formula  symmetry  case  method  remark  result
AlH$_{2}$Cl/W(110)  -  -  r2SCAN+rVV10//rev-vdW-DF2  the same calculation in rev-vdW-DF2 missed its lab check on binding energies; some starts fell apart, so it may be short-lived  harmonic-oscillator adsorption free energy at 10 Pa, 200 °C -2.60 eV; harmonic-oscillator adsorption free energy at 10 Pa, 300 °C -2.35 eV; harmonic-oscillator adsorption free energy at 10 Pa, 400 °C -2.11 eV
low-cristobalite SiO$_{2}$(101) (single-silanol coverage: 4.9 nm⁻²)  -  band of the O-H stretch of OH bonded to Hf (the higher in wavenumber of 2 such; one mode per cell) at the reacting site after the step Hf-O-H* + SiH3(NiPr2) → Hf-O-SiH3* + HNiPr2 (earlier: HfCl4 binds at O-H and loses Cl as HCl, then H2O replaces the grafted group's Cl with OH, releasing HCl (three times)), in-plane cell area of 1.6 nm²  rev-vdW-DF2  not checked against measurements; the product may have lower forms  I$_{IR}$ per cell (E ⊥ surface) 1.0 km/mol
one Na atom on a free-standing trigonal-prismatic (1H) MoS$_{2}$ monolayer missing one S atom from its upper face  -  -  rev-vdW-DF2 on r2SCAN+rVV10 geometries  not checked against measurements  through-layer migration barrier for an atom landing on the upper face, relative to its landing site 7.50 eV; out-of-plane diffusion barrier across the sheet from the bottom side, from the landing site 7.20 eV
amorphous In-Ga-Zn oxide (In:Ga:Zn = 1:3:2)  -  O atom (bonded to 2 Ga and 2 Zn; 3.81 Å from the defect) at interstitial H (charge -1; as a hydroxyl; nearest metals Ga at 2.4 Å, Zn at 2.5 Å, In at 3.1 Å, Ga at 3.4 Å and Zn at 3.7 Å)  LAK on r2SCAN geometries  such values missed their lab check; a learned potential made the glass; it may ionize in a larger cell; metals trap two of the electrons, and in HSE06 such forms are almost never as stable as charge +1  ¹⁷O quadrupolar coupling constant C_Q 2.86 MHz
2H-MoTe$_{2}$  P6$_{3}$/mmc, hexagonal  substitutional phosphorus impurity at the molybdenum site  r2SCAN+rVV10 with HSE06 band edges  such peaks were too low in GaN; this method missed its lab check on levels  PL band maximum ħω_max for radiative capture of a VBM hole in charge state -1 0.62 eV
Hf$_{0.25}$Zr$_{0.75}$O$_{2}$ in the polar orthorhombic phase (space group Pca2_1, No. 29) with uncompensated V_O on 6.25% of O sites  -  zero external stress, random alloy modelled by one Zr$_{24}$Hf$_{8}$O$_{60}$ SQS  HSE06 on r2SCAN+rVV10 geometries  not checked against measurements  theoretical electronic band gap (counting any defect levels) 1.61 eV
SiI3OC(CH3)(CHC(CH3)(O)) adsorbed on Ru/Si-terminated CsCl-type RuSi(110)  -  -  rev-vdW-DF2  a lower, chelated state may have been missed  closest O(ads)–Si(surf) contact 1.77 angstrom; closest C(ads)–Ru(surf) contact 2.21 angstrom; closest I(ads)–Ru(surf) contact 2.78 angstrom; largest C-C bond length inside the adsorbate 1.53 angstrom; longest intra-adsorbate C-O bond length 1.47 angstrom; adsorbate O–Si bond length 1.62 angstrom
TS for the homogeneous vapor-phase exchange of ligands that converts WF$_{6}$ and SiH$_{2}$I$_{2}$ into WF$_{5}$I and SiH$_{2}$FI  -  on the S = 0 spin surface  ωB97X-D3(BJ)  -  absolute value of the imaginary frequency 125 cm-1; Hirshfeld charge of the first reactant fragment -0.10 e
Hf in place of one Si atom 2.6 Å below the Si-terminated MnP-type RhSi(011) surface  -  axes b < a < c  RPBE on rescaled rev-vdW-DF2 geometries  the same calculation in rev-vdW-DF2 missed its lab check on pure metals; reference state: a whole plane shifted sideways, so it may depend on the slab's size  segregation energy relative to the equivalent site 4.2 Å below the surface (negative if this site is favored) -0.93 eV
reaction InH$_{2}$Cl(g) + e⁻ → InH$_{2}$⁻(g) + Cl(g)  -  -  B2GP-PLYP-D3(BJ)//ωB97X-D3(BJ)  not checked against measurements  thermochemical threshold E$_{th}$(0 K) 2.85 eV
pair of neutral B and As atoms in vacuum  -  lowest-lying state found, classical elastic scattering, repulsive part of the interaction, vs. relative kinetic energy  scalar-relativistic MP2  not checked against measurements  MTCS at 100 eV 2.11 Å²; MTCS at 300 eV 1.13 Å²; MTCS at 1000 eV 0.517 Å²; MTCS at 3000 eV 0.206 Å²
o-HfO$_{2}$:Zr (Pca2₁, 75% of cations) with the dopants filling successive neighbouring cation planes stacked along [010]  -  no applied stress or strain, modeled with a Zr$_{24}$Hf$_{8}$O$_{64}$ cell  r2SCAN+rVV10  not checked against measurements  VRH bulk modulus 217 GPa; shear modulus (Voigt–Reuss–Hill average) 113 GPa
gas-phase reaction Ga(NEt2) → Ga(NHEt) + C2H4  -  -  transition-state theory on r2SCAN-D4//PBE0-D3(BJ)  not checked against measurements; a lower saddle may have been missed  log10 of the HPL rate constant k∞ in s⁻¹ at 200 °C -15.8; log10 of the HPL rate constant k∞ in s⁻¹ at 300 °C -10.7; log10 of the HPL rate constant k∞ in s⁻¹ at 400 °C -7.1
Si-terminated HfSi(210) (lattice constants b < c < a) with adsorbed SiH$_{3}$I  -  -  r2SCAN+rVV10//rev-vdW-DF2  the same calculation in rev-vdW-DF2 missed its lab check; some starts fell apart, so it may be short-lived  adsorption energy (negative values indicate binding) -2.05 eV; energy of formation from SiH$_{4}$(g), HI(g) and H$_{2}$(g) -2.75 eV
amorphous Ti$_{42}$C$_{17}$N$_{41}$ with one Ti atom replaced by Mg  -  mean across local environments, one per site  PBEsol on r2SCAN geometries  not checked against measurements; a learned potential made the glass; sites were chosen for an easy hop of the host's atom  hopping barrier to a neighbouring vacant Ti site 0.43 eV
surface reaction cyclo[CCHCHCHCH](ads) → cyclo[CCCHCHCH](ads) + H(ads) on IrAl(110) with mixed Al/Ir termination  -  -  harmonic transition-state theory on rev-vdW-DF2  this method missed its lab check on barriers  log10 of the rate constant of the forward reaction in s⁻¹ at 200 °C 9.2; log10 of the rate constant of the forward reaction in s⁻¹ at 300 °C 9.9; log10 of the rate constant of the forward reaction in s⁻¹ at 400 °C 10.4; lg(k$_{rev}$/s⁻¹) at 300 °C, site-normalised, unit coverages 5.1
a-InGaZnO$_{4}$ terminated by OH at an areal density of 6.9 nm⁻²  -  band of the bend of OH bonded to two Zn (the highest in wavenumber of 3 such; one mode per cell), in-plane cell area of 1.2 nm²  PBEsol  such values missed their lab check in r2SCAN+rVV10; one small patch, and a learned potential made the glass  harmonic vibrational frequency 763 cm-1
InGaZnO$_{4}$ (R3m) containing 1.4×10²¹ cm⁻³ of Sn_Ga defects (11.1% of Ga sites)  -  periodically doped crystal, Ga and Zn segregated by layer, neutral dopants, cell held at the pristine r2SCAN size and shape, no spin-orbit interaction  HSE06 on r2SCAN geometries  this method missed its lab check  E$_{F}$ − E$_{VBM}$ 4.026 eV; upward shift of the absorption onset energy 1.043 eV; electron optical mass 0.448 m₀; unscreened plasma frequency 2.05 eV
amorphous Na2Si2O5  -  reaction Na-O + H2O → Na-OH + H-O of one molecule with one Na-O bond, at one 2.2 Å bond picked for a low transition state and for a low product, with the attacked Na bonded to 3 O, and the leaving O to 1 Si and 2 Na at angles of 87° and 145° to the bond  r2SCAN+rVV10  this method missed its lab check on reaction energies; a learned potential made the glass; other bonds change too; the search is unsure in glasses with a metal; the product is barely a minimum  ΔE$_{r}$ with respect to the isolated gas molecule and the empty glass host (exothermic if < 0) -1.05 eV
NH$_{2}$/H-terminated Si(100)-(2×1) (one of each per dimer, all NH$_{2}$ on the same side of the dimer row)  -  surface Si atom (bonded to H and 3 Si; 1.7 Å below the surface's top heavy atom; one of 4 alike)  r2SCAN ΔSCF on r2SCAN+rVV10 geometries  -  Si 2p3/2 BE (vs. E$_{vac}$, one-point calibration to experiment) 103.53 eV; Si 2p3/2 chemical shift referenced to the substrate's own Si 2p3/2 line 0.28 eV; initial-state contribution to the Si 2p3/2 core-level shift relative to the substrate peak 0.02 eV; Si 2p3/2 final-state shift vs. the substrate line 0.26 eV
gas-phase dissociative electron attachment e⁻ + Se(vinyl)Cl → Se(vinyl) + Cl⁻  -  -  r2SCAN-D4//ωB97X-D3(BJ)  not checked against measurements  thermochemical threshold E$_{th}$(0 K) -1.03 eV
reaction Ru(EtCp)2* + O* → Ru(cyclo[C(CHCH3)CHCHCHCH])(EtCp)* + OH* on Ru(0001)  -  -  r2SCAN+rVV10//rev-vdW-DF2  the same calculation in rev-vdW-DF2 missed its lab check; no saddle, and the path may rise further  energy barrier of the proposed pathway from the isolated adsorbed reactants 1.58 eV
Ir(C$_{2}$H$_{5}$)(CO)$_{3}$/Ir(111)  -  -  r2SCAN+rVV10//rev-vdW-DF2  the same calculation in rev-vdW-DF2 missed its lab check; a ligand is bound by another atom than usual; some starts fell apart, so it may be short-lived  formation energy relative to Ir(s), CH$_{4}$(g), H$_{2}$O(g) and H$_{2}$(g) 4.90 eV
monoclinic HfO$_{2}$($\bar{1}$11) hydroxylated to 2.3 bridged and 2.3 terminal OH groups/nm²  -  Ru atom (in C5H5Ru; bonded to 5 C, and to 3 O and Hf of the surface) of the adsorbed product of the step O-H* + RuCp2 → O-Ru(C5H5)* + CpH, adsorbed at a surface density of 0.76 × 10¹⁴ per cm²  HSE06 ΔSCF on r2SCAN+rVV10 geometries  its lab check passed, but had no case like this; its calibration, in a metal, may not carry over; the product may have lower forms; less sure for a transition metal in a compound  E$_{B}$(Ru 3d5/2) (adsorbate-free surface E$_{vac}$ = 0, calibrated to one experimental line) 286.04 eV
bare, unpassivated (100) TiN  -  C atom (in C9H24HfN3; bonded to 2 H, N and C; one of 3 alike) of the adsorbed product of the step Hf(NEtMe)4 → Hf(NEtMe)3* + NEtMe*, adsorbed at a surface density of 0.86 × 10¹⁴ per cm²  r2SCAN ΔSCF on r2SCAN+rVV10 geometries  its lab check passed, but had no case like this; the product may have lower forms; the hole is probably overscreened in this small cell  Fermi-referenced C 1s XPS binding energy calibrated to a single measured peak 286.74 eV
monoclinic (P21/c) Hf0.5Zr0.5O2 with Ta on 3.12% of the cation sites and N on 1.56% of the anion sites  -  stress-free, one quasi-random Zr16Hf15TaO63N cell  LDA  not checked against measurements  theoretical electronic band gap (counting any defect levels) 3.45 eV
MoRhP  Pnma, orthorhombic  DFT-r2SCAN optimised structure, b$_{0}$ < a$_{0}$ < c$_{0}$  PBEsol  -  Sharvin conductance per unit area through the (001) plane 0.217 ×10¹⁵ S/m²; Sharvin conductance per unit area through the (100) plane 0.240 ×10¹⁵ S/m²; Sharvin conductance per unit area through the (010) plane 0.390 ×10¹⁵ S/m²; Sharvin conductance per unit area through the (110) plane 0.348 ×10¹⁵ S/m²; Sharvin conductance per unit area through the (101) plane 0.240 ×10¹⁵ S/m²; Sharvin conductance per unit area through the (011) plane 0.358 ×10¹⁵ S/m²
Mg$_{2}$Ga  P$\bar{6}$2c, hexagonal  geometry optimized at the r²SCAN level  PBEsol + Boltzmann transport with a constant relaxation time  the same calculation in r2SCAN missed its lab check on Hall coefficients for a constant mean free path  ordinary low-field Hall coefficient R$_{H}$ for B ∥ a at 295 K (negative for electrons) 1.43 ×10⁻¹⁰ m³/C; low-field ordinary Hall coefficient R$_{H}$ at 295 K for B ∥ c 1.74 ×10⁻¹⁰ m³/C; direction-averaged ordinary low-field Hall coefficient R$_{H}$ at 295 K (negative for electrons) 1.54 ×10⁻¹⁰ m³/C
reaction Sc(Me-amd)Cp2* → ScCp2* + Me-amd* on Al/Sc-terminated Al3Sc(111)  -  Me-amd: N,N'-dimethylacetamidinate  RPBE//rev-vdW-DF2  only an estimate, as no saddle converged  transition-state level on the energy profile, with the gas-phase reactant as zero 1.25 eV
cubic diamond (C)  -  cerium on a lattice site, neutral, defect concentration 1 × 10²⁰ cm⁻³  HSE06 (partly with r2SCAN force constants) + T-matrix and Boltzmann transport  the same calculation in r2SCAN missed its lab check; from a small supercell, whose images affect the defect strongly  mean defect-induced phonon scattering rate at 4 THz 1700 ns⁻¹; mean defect-induced phonon scattering rate at 6 THz 46 ns⁻¹; mean defect-induced phonon scattering rate at 8 THz 39 ns⁻¹; mean defect-induced phonon scattering rate at 12 THz 73 ns⁻¹; mean defect-induced phonon scattering rate at 16 THz 150 ns⁻¹; mean defect-induced phonon scattering rate at 24 THz 150 ns⁻¹
gas-phase dissociative electron attachment e⁻ + AlMe(NMe2)2 → AlMe(NMe2) + NMe2⁻  -  -  r2SCAN-D4//ωB97X-D3(BJ)  not checked against measurements  thermochemical threshold E$_{th}$(0 K) 3.19 eV
short-circuited W(001)/Hf$_{0.5}$Zr$_{0.5}$O$_{2}$(001)/W(001) capacitor with the film in the ferroelectric Pca2_1 phase  -  sharp-interface monodomain model, 8 cation planes, ordered alloy supercell, W (bcc, Im-3m) strained to the film's in-plane cell, cubic fluorite reference for P  PBEsol on r2SCAN+rVV10 geometries  not checked against measurements; the electrode is strained by up to 5.2%  internal electric field along the film normal (positive along the polarization) 1.1 MV/cm